Simulation summary

A F_{P} center in zinc-blende indium phosphide (defect charge +2, F in a relaxed off-site position, scattering by free carriers excluded, 1e20 defects per cm³) was studied in PBEsol (partly with r2SCAN force constants) + T-matrix and Boltzmann transport (remark: the same calculation in r2SCAN missed its lab check on dopants that give free carriers; the defect's scattering is probably a little low; rough, as an atom is too loosely held to be harmonic), where its mean phonon-defect scattering rate at 0.5 THz (force-constant perturbation only) equals 1.2 ns⁻¹, its mean phonon-defect scattering rate at 1 THz (force-constant perturbation only) equals 140 ns⁻¹, its mean phonon-defect scattering rate at 1.5 THz (force-constant perturbation only) equals 67 ns⁻¹, its mean phonon-defect scattering rate at 2 THz (force-constant perturbation only) equals 68 ns⁻¹ and its mean phonon-defect scattering rate at 3 THz (force-constant perturbation only) equals 120 ns⁻¹.
the gas-phase dissociation SnH2(iPr)⁺ → SnH(iPr)⁺ + H was studied in ωB97M-V//ωB97X-D3(BJ) (remark: not checked against measurements), where its 0 K dissociation energy equals 2.73 eV.
Within r2SCAN-D4//ωB97X-D3(BJ), the gas-phase dissociation SnCl4(NMe3) → SnCl3(NMe3) + Cl (remark: not checked against measurements) is found to have a bond dissociation energy (BDE) at 0 K of 3.27 eV.
SiCl2CH3 adspecies on the Si termination of tetragonal WSi2(112) was studied in rev-vdW-DF2 (remark: this method missed its lab check; some starts fell apart, so it may be short-lived), where its formation energy w.r.t. CH4(g) + SiH4(g) + HCl(g) + H2(g) equals -2.62 eV.
Within RPBE//rev-vdW-DF2, the dissociation of adsorbed BH2 into adsorbed BH and H on Ru(0001) is found to have an activation energy from the adsorbed reactant of 0.12 eV.
the gas-phase reaction TaCl5(CO)⁻ → TaCl4(CO)⁻ + Cl was studied in ωB97M-V//ωB97X-D3(BJ) (remark: not checked against measurements), where its 0 K dissociation energy equals 3.58 eV.
Within ωB97M-V//ωB97X-D3(BJ), the gas-phase ion-pair formation e⁻ + ReMe4 → ReMe3⁺ + CH3⁻ + e⁻ (remark: not checked against measurements) is found to have a thermochemical onset at 0 K of 9.20 eV.
A full inhibitor layer of trimethoxy(phenyl)silane (bound by SiPh(OMe)3 + H* → SiC8H11O2* + CH4O) on a-Si3N4 slab terminated by NH2 (4.3 nm⁻²) and NH (4.3 nm⁻²) (1.16 nm² slab cell, inhibitor loading 1.7 molecules/nm²) was studied in HSE06-D3(BJ)//r2SCAN+rVV10 (remark: r2SCAN+rVV10 missed its lab check on layers' densities and losses; one patch of a glass that a learned potential made; the slab has a lower form; this layer may not form), where its mean reaction energy per molecule equals -0.65 eV and its reaction energy of putting back the most weakly held molecule equals -0.55 eV.
the gas-phase reaction TeMe(vinyl) → TeMe + vinyl was studied in a collision-limit estimate on ωB97M(2)//PBE0-D3(BJ) (remark: not checked against measurements; spin-orbit coupling is treated only roughly), where its log10 of the upper-bound first-order rate constant (s⁻¹) in the high-pressure limit at 200 °C equals -10.7, its log10 of the upper-bound first-order rate constant (s⁻¹) in the high-pressure limit at 300 °C equals -5.7 and its log10 of the upper-bound first-order rate constant (s⁻¹) in the high-pressure limit at 400 °C equals -2.1.
Within HSE06 on r2SCAN+rVV10 geometries, wurtzite GaN co-doped with Ca (16.7% of cation sites) and Ti (16.7% of cation sites) ((0001) layer biaxially strained by -2%, one Ga32Ca8Ti8N48 quasirandom cell, no configurational averaging) (remark: this method missed its lab check) is found to have a computed bandgap energy (counting any defect levels) of 2.57 eV.
The Ge_{Si}–Cr_{i} center in diamond cubic silicon (charge +1, spin 5/2, about C2v symmetry, nucleus: Si with 4 Si at 2.33 to 2.35 Å, 4.8 Å from the atom with the most spin, mean of 2 alike) was studied in PBEsol on HSE06 geometries (remark: the isotropic part lacks core polarization), where its isotropic ²⁹Si hyperfine parameter A_iso equals -3.28 MHz and its ²⁹Si dipolar hyperfine coupling T (A∥ = a_iso + 2T) equals -0.43 MHz.
Within PBEsol, the Co_{Nb}–V_{Nb} center in niobium (Nb) (Im-3m) (at the global minimum of its migration energy profile) (remark: this method missed its lab check) is found to have a defect relaxation volume of -16.1 Å^3.
hexagonal Laves phase ReBe2 (r²SCAN geometry) was studied in r2SCAN with spin–orbit coupling, where its resistivity–mean free path product for transport along a, constant-λ approximation equals 11.4 ×10⁻¹⁶ Ω m², its ρ₀λ product along c (constant mean free path approximation) equals 8.20 ×10⁻¹⁶ Ω m² and its ρ0λ from the directionally averaged conductivity in the constant-mean-free-path approximation equals 10.1 ×10⁻¹⁶ Ω m².
Within rev-vdW-DF2, an ordered monolayer of the alkyne C12H5F17 (R-C≡CH → RCC* + ½ H2, R = 1H,1H,2H,2H-perfluorodecyl) on pristine Cu(111) (surface density 2.6 molecules per nm², 1 in each cell) (remark: this kind of calculation missed its lab check; such tilts were far too large) is found to have a chain tilt angle from the surface normal of 49 °.
P on Si's site next to interstitial C in 4H-SiC (P63mc) (4H polytype, charge +1, Cs symmetry, local vibrational mode: the 4th highest of 4, in a phonon gap) was studied in r2SCAN (remark: its lab check passed, but had no case like this; the ground state's spin is unsure), where its ν_harm equals 662 cm^-1 and its ω_harm (¹²C → ¹³C at the defect's C) equals 657 cm^-1.
Within rev-vdW-DF2, the band of the bend of GeH bonded to two Ge and Si (2 modes per cell) at the reacting site after the step Si-H* + Hf(NMe2)4 → Si-Hf(NMe2)3* + HNMe2 on Si0.5Ge0.5(100)-(2×1) with the single dangling bond of every dimer atom passivated by H (cell area 1.2 nm²) (remark: not checked against measurements; one random arrangement of the alloy; the product may have lower forms) is found to have a surface-normal component of the infrared intensity per cell of 0.2 km/mol.